First-principles data

When the etch step HCl(g) → Cl (on 1 Sn) + H (on 1 O) (HCl splitting its H-Cl bond, starting over Sn and O) on bare rutile SnO2(110) (1.29 nm² cell) is calculated with r2SCAN+rVV10 (remark: sensitive to the slab's thickness), the vacuum-referenced highest occupied eigenvalue of the slab prior to the step is -7.83 eV, the E_LUMO − E_vac of the slab before reaction is -6.43 eV and the shift in the cell's outward dipole moment in the adsorbed-product state, referenced to the surface before the step is 0.00 e Å.
When the reaction TiCpCl3(g) + 7/2 SiH3N(CH3)2(g) → TiSi2(s) + 7/2 CH3NCH2(g) + 3/2 SiCl2(g) + 5/2 C2H4(g) + 9/2 H2(g) is calculated with rev-vdW-DF2 (remark: this method missed its lab check, putting depositions too far uphill), the ΔE_rxn (electronic) is 7.56 eV, the reaction free energy at 200 °C with each gas at 1 bar is 2.10 eV, the reaction free energy at 300 °C with each gas at 1 bar is 1.08 eV and the reaction free energy at 400 °C with each gas at 1 bar is 0.06 eV.
When W segregated at the Σ9 (114)[1-10] symmetric tilt grain boundary in bcc Mo (areal solute density 1/0.84 nm⁻²) is calculated with RPBE (remark: the same calculation in r2SCAN missed its lab check), the ΔE_seg for the most stable segregation site, bulk Mo substitutional reference (negative = attractive) is 0.01 eV.
When the gas-phase reaction In(NEt2) → In + NEt2 is calculated with a collision-limit estimate on ωB97M-V//PBE0-D3(BJ) (remark: not checked against measurements; spin-orbit coupling is treated only roughly), the log10 k_∞ (s⁻¹), upper bound, 200 °C is -9.6, the log10 k_∞ (s⁻¹), upper bound, 300 °C is -5.0 and the log10 k_∞ (s⁻¹), upper bound, 400 °C is -1.8.
We ran PBEsol ΔSCF on r2SCAN+rVV10 geometries on a surface Si atom (bonded to 3 Si, and to S of the adsorbate; 0.5 Å below the adsorbate-free surface's top heavy atom) beside intact adsorbed BuSH on adsorbate-free Si(100) with buckled Si-Si dimers in a p(2×2) arrangement (0.85 nm⁻² coverage) (remark: its lab check passed, but had no case like this) and found that its E_B(Si 2p3/2) (adsorbate-free surface E_vac = 0, calibrated to one experimental line) is 104.93 eV and its XPS chemical shift of Si 2p3/2 from the substrate component is 0.59 eV.
When a Si atom (in SiH3; bonded to 3 H, and to O of the surface) of the adsorbed product of the step O-H* + Si2H6 → O-SiH3* + SiH4 on a-SiO2 (4.1 OH/nm²) (0.69 nm⁻² coverage) is calculated with PBEsol ΔSCF on r2SCAN+rVV10 geometries (remark: its lab check passed, but had no case like this; one small patch, and a learned potential made the glass; the surface is metastable, as it has a lower form; the product may have lower forms), the E_B(Si 2p3/2) (adsorbate-free surface E_vac = 0, calibrated to one experimental line) is 107.26 eV and the XPS chemical shift of Si 2p3/2 from the substrate component is -1.33 eV.
When an In atom (bonded to 5 O; 3.71 Å from the defect) at an O vacancy (charge 0; the missing O was bonded to 2 In and 2 Zn; nearest metals In at 1.4 Å, Zn at 2.0 Å, Zn at 2.0 Å, Zn at 3.3 Å and Ga at 3.3 Å) in a-InGaZnO4 (cooling rate 270 K/ps) is calculated with r2SCAN (remark: not checked against measurements; a learned potential made the glass; the structure isn't a minimum in HSE06; includes a lasting rearrangement of the glass; with the core hole its sign may differ), the initial-state In 1s core-level binding energy shift relative to the In average in the defect-free film is 0.17 eV and the initial-state chemical shift of the In 1s XPS binding energy from the same atom's defect-free value is 0.11 eV.
We ran a collision-limit estimate on ωB97M-V//PBE0-D3(BJ) on the gas-phase reaction HfCl3(NEtMe) → HfCl3 + NEtMe (remark: not checked against measurements) and found that its log10 k_∞ (s⁻¹), upper bound, 200 °C is -24.8, its log10 k_∞ (s⁻¹), upper bound, 300 °C is -17.1 and its log10 k_∞ (s⁻¹), upper bound, 400 °C is -11.8.
We ran r2SCAN+rVV10 on r2SCAN geometries on (111) cleavage through a layer of substitutional Ge on Al sites in aluminum (Al) (Fm-3m) (Γ_Ge = 3.63 nm⁻² (1 per 4 primitive 2D cells), cell charge q = 0, cleaved between atomic planes spaced by 2.30 Å) (remark: not checked against measurements) and found that its W_sep(with Ge) − W_sep(pure) per Ge atom for rigid cleavage is -0.39 eV, its critical stress σ_c for rigid cleavage, estimated at the r²SCAN peak-stress opening is 12.1 GPa and its relative shift of the maximum traction from the pure-crystal value, estimated at the opening of maximum traction in r2SCAN is -13.4 %.
We ran rev-vdW-DF2//r2SCAN+rVV10 on (benzene)(1,3-cyclohexadiene)ruthenium adsorbed on amorphous HfO2 with 6.7 OH per nm² (molecularly adsorbed at 0.84 per nm²) (remark: not checked against measurements; one small patch, and a learned potential made the glass) and found that its binding energy to the surface (negative if bound) is -1.01 eV.
When the gas-phase reaction VCl4 + H2O → VCl3(OH) + HCl is calculated with transition-state theory on ωB97M-V//PBE0-D3(BJ) (remark: not checked against measurements; the barrier from the reactants' complex may be much higher), the log10(k′/s⁻¹), with k′ the pseudo-first-order rate constant at 100 Pa co-reactant and 200 °C is -1.5, the log10(k′/s⁻¹), with k′ the pseudo-first-order rate constant at 100 Pa co-reactant and 300 °C is -0.7 and the log10(k′/s⁻¹), with k′ the pseudo-first-order rate constant at 100 Pa co-reactant and 400 °C is -0.1.
We ran optB88-vdW//rev-vdW-DF2 on N2* on Al/Sc-terminated Al3Sc(111) (remark: the same calculation in rev-vdW-DF2 missed its lab check on binding energies) and found that its Gibbs free energy change on adsorption (harmonic) at 200 °C and 10 Pa is 0.18 eV, its Gibbs free energy change on adsorption (harmonic) at 300 °C and 10 Pa is 0.44 eV and its Gibbs free energy change on adsorption (harmonic) at 400 °C and 10 Pa is 0.70 eV.
We ran B2GP-PLYP-D3(BJ)//ωB97X-D3(BJ) on the gas-phase dissociative ionization e⁻ + SnMe2F2 → SnMe2F + F⁺ + 2 e⁻ (remark: not checked against measurements) and found that its thermodynamic threshold (T = 0 K) is 22.54 eV.
When a suspended (010)-oriented film, 0.91 nm in thickness, of titanium monosilicide (TiSi) (Pnma) (5-atomic-layer-thick film) is calculated with r2SCAN (remark: not checked against measurements), the excess energy with respect to bulk at 0 K is 0.406 eV atom⁻¹ and the (E − E_bulk)/A at 0 K (A the nominal surface area) is 2.00 J/m^2.
We ran r2SCAN on r2SCAN+rVV10 geometries on a surface Si atom (bonded to H and 3 C; level with the surface's top heavy atom; one of 12 alike) of 4H-SiC(0001) with a full monolayer of hydrogen atop the surface silicon atoms and found that its ground-state Bader charge of Si is 2.72 e and its Bader atomic charge q(Si) in the core-hole final state, hole charge counted is 1.69 e.
When an inhibitor layer of trimethoxy(phenyl)silane (bound by SiPh(OMe)3 + H* → SiC8H11O2* + CH4O) on a-Si3N4 with 4.3 NH2/nm² and 4.3 NH/nm² (in-plane cell area 1.16 nm²) is calculated with rev-vdW-DF2//r2SCAN+rVV10 (remark: r2SCAN+rVV10 missed its lab check on layers' densities and losses; one patch of a glass that a learned potential made; the slab has a lower form; this layer may not form), the areal density at saturation (limit: no sites left, or further molecules bound more than 0.5 eV less strongly than the first) is 1.7 molecules per nm².
When the reaction RuCp2* + H* → Ru(Cp)* + CpH* on Ru(0001) precovered with 7.5 H per nm² (slab cell with a surface area of 1.59 nm²) is calculated with harmonic transition-state theory on RPBE//rev-vdW-DF2 (remark: the path may rise further; only an estimate, as no saddle converged; may be too fast, as any rise to the separated fragments isn't counted), the log10 of the forward rate constant in s⁻¹ at 200 °C, per site at unit coverages is -9.5, the log10 of the forward rate constant in s⁻¹ at 300 °C, per site at unit coverages is -5.6 and the log10 of the forward rate constant in s⁻¹ at 400 °C, per site at unit coverages is -2.9.
When Si–O bond cleavage in Si(OH)3-OSi(OH)3 (a cluster model of SiO2) by H2F3⁻ in aqueous solution (plus 3 explicit H2O, etchant conc. 1 M, proceeding associatively) is calculated with PBE0-D3(BJ)/SMD//B3LYP-D4 (remark: this method missed its lab check; the change with temperature is unreliable), the log10 of the pseudo-first-order Eyring rate constant per bond in s⁻¹ at 80 °C and 1 mol/L etchant is 6.0.
We ran transition-state theory on CCSD(T)//PBE0-D3(BJ) on the gas-phase reaction GaCl2(NiPr2) → GaHCl2 + iPrN=CMe2 (remark: not checked against measurements) and found that its log10 of the first-order rate coefficient at the high-pressure limit, in s⁻¹, at 200 °C is -3.6, its log10 of the first-order rate coefficient at the high-pressure limit, in s⁻¹, at 300 °C is -0.6 and its log10 of the first-order rate coefficient at the high-pressure limit, in s⁻¹, at 400 °C is 1.5.
When gaseous SnCl2I2 (name: dichlorodiiodotin) is calculated with ωB97X-D3(BJ), the vibrational zero-point energy is 0.106 eV, the lowest vibrational frequency in the harmonic approximation is 55 1/cm and the largest harmonic wavenumber is 406 1/cm.
We ran PBE0-D3(BJ)//ωB97X-D3(BJ) on the gas-phase dissociation CHF2OCH3 → CHF2OCH2 + H (parent molecule: difluoromethyl methyl ether) (remark: not checked against measurements) and found that its bond dissociation energy D_0 is 4.08 eV.
We ran ωB97M-V//ωB97X-D3(BJ) on the AsCl2⁺ + SH⁻ channel in the electron-impact ion-pair dissociation of gas-phase AsCl2(SH) (remark: not checked against measurements) and found that its thermodynamic threshold (T = 0 K) is 8.80 eV.
When the gas-phase dissociative ionization e⁻ + Me2NNH2 → (CH3)2NNH⁺ + H + 2 e⁻ (parent molecule: 1,1-dimethylhydrazine) is calculated with B2GP-PLYP-D3(BJ)//ωB97X-D3(BJ) (remark: this method's mean absolute error is over its lab check's limit), the thermodynamic threshold (T = 0 K) is 9.79 eV.
When the gas-phase reaction RhCp(C2H4)2 → RhCp(C2H4) + C2H4 is calculated with CCSD(T)//PBE0-D3(BJ) (remark: not checked against measurements), the bond dissociation enthalpy at 298 K is 173.2 kJ mol⁻¹.